According to r²SCAN+rVV10, the removal of one surface atom as H2O(g) on fluorinated anatase TiO2(101), with 5.2 terminal F and 5.2 bridging F per nm², after adsorbing 1.7 HF per nm² (surface unit cell of 1.16 nm²) (remark: not checked against measurements; a rebuilt layer, which a real surface needn't reach; an upper bound) has a minimum removal energy over the sites sampled, any ligands coming from the surface of 0.90 eV.